Computed values

At the DFT (r2SCAN) level, fluorite-type PtGa<sub>2</sub> (Fm-3m) shows an a of 5.934 angstrom. Experiment gives PtGa2 (Fm-3m) a = 5.92 Å (fluorite, 298 K).

At the DFT (PBEsol) level, a substitutional bromine impurity at the selenium site (site 5 of 5) in TeSe<sub>5</sub> (P1) (4% Br) shows an a of 4.087 angstrom, a b lattice parameter of 6.646 angstrom, a lattice parameter c of 6.654 angstrom, an avg. dopant–NN distance (2 neighbors) of 2.818 angstrom and a relative change in volume per atom of 0.555 %.

At the DFT (r2SCAN) level, HfNbAlC (P-3m1) shows an a of 3.185 angstrom and a lattice parameter c of 14.13 angstrom.

At the DFT (r2SCAN) level, a substitutional lanthanum impurity at the thorium site in ThAu<sub>2</sub>Al<sub>2</sub> (P4/nmm) (25% La) shows an a of 4.414 angstrom, a lattice parameter c of 10.41 angstrom, an avg. dopant–NN distance (16 neighbors) of 3.401 angstrom and a relative change in volume per atom of 0.757 %.